First-principles data

HSE06 run on trirutile-type MgO6Ta2, Ge on the Mg site (Ge_Mg), site fraction 1/4 finished: energy of substitution = 5.23 eV
BEEF-vdW run on Y2Mo2O7 (space group Fd-3m), Sr substituting for Y, 1 in 8 (remark: doubtful: it includes the strain energy of another functional's geometry) finished: energy of substitution = 1.18 eV
LAK run on Sn4GeS4Se6 (space group P3m1), In substituting for Sn (site 2 of 4), 1 in 12 (remark: doubtful: it includes the strain energy of another functional's geometry) finished: energy of substitution = 0.27 eV
LDA run on Zr3GeSi (space group C2/m), Sn substituting for Si, 1 in 6 (remark: doubtful: it includes the strain energy of another functional's geometry) finished: energy of substitution = 1.32 eV
SOGGA11 run on AlCoSi (space group No. 11), Pd on the Co site (Pd_Co), site fraction 1/12 (remark: doubtful: it includes the strain energy of another functional's geometry) finished: energy of substitution = 0.23 eV
PET-OMat-S (machine-learned potential) run on As4Ga3In3P2 (space group No. 1), Se on the As site (Se_As) (site 3 of 4), site fraction 1/8 finished: energy of substitution = -0.36 eV
LDA run on Ag2AlSe4Te (space group No. 1), Si on the Al site (Si_Al), site fraction 1/4 (remark: doubtful: it includes the strain energy of another functional's geometry) finished: energy of substitution = 0.82 eV
SevenNet-l3i5 (machine-learned potential) run on CoNiPd2 (space group No. 187), Pt on the Ni site (Pt_Ni), site fraction 1/9 finished: energy of substitution = -0.50 eV
PBEsol run on Pd5Cu2Sb (space group Fmmm), Bi substituting for Sb, 1 in 4 finished: energy of substitution = 0.86 eV
r²SCAN run on Ag5ZnIn (space group P4/mmm), Si substituting for In, 1 in 4 finished: energy of substitution = 1.07 eV
MACE-MPA-0 (machine-learned potential) run on Ir5PZr (space group No. 123), Hf on the Zr site (Hf_Zr), site fraction 1/4 finished: energy of substitution = -0.44 eV
r2SCAN+rVV10 run on ZrSiO4 (space group I41/amd), Cr substituting for Si, 1 in 8 finished: energy of substitution = 3.63 eV
HSE06 run on Ag3Sn (space group No. 139), Cd on the Ag site (Cd_Ag) (site 1 of 2), site fraction 1/24 finished: energy of substitution = 0.14 eV
PET-OMAD-S+D3(BJ) (machine-learned potential) run on S5Te2Zn7 (space group No. 1), Sb on the S site (Sb_S) (site 3 of 5), site fraction 1/10 finished: energy of substitution = 2.84 eV
PBEsol run on Al2Ga3P3Sb2 (space group No. 8), As on the P site (As_P) (site 2 of 2), site fraction 1/9 finished: energy of substitution = 0.16 eV
vdW-DF-C09 run on Zr2Pt2GaBi (space group I-42d), Si substituting for Ga, 1 in 4 (remark: doubtful: it includes the strain energy of another functional's geometry) finished: energy of substitution = 0.50 eV